α-cristobalite SiO2(101) with 4.9 OCH3 per nm², recoil ejection of CH3 from the surface, kick along the outward normal to the group CH3 as a whole, which has 1 C-O bond to the surface and whose C lies 1.02 Å below the highest atom, 1.63 nm² cell at 0 K, one trajectory after a recoil of 6.186 eV
functional: r2SCAN molecular dynamics
restoring force on CH3 at 157.25 fs: -0.14 eV/Å
restoring force on CH3 at 196.25 fs: -0.02 eV/Å